Cs2GeI2Br4 [P4/mmm] / HSEsol / theoretical band gap including spin-orbit coupling: 0.59 eV / decomposition energy (negative if stable): 20 meV atom⁻¹
TlLu6Sc5O18 [Cm] / HSE06 / theoretical band gap including spin-orbit coupling: 4.17 eV / crystallographic density Dx: 7.42 g/cm³ / decomposition energy (negative if stable): 39 meV atom⁻¹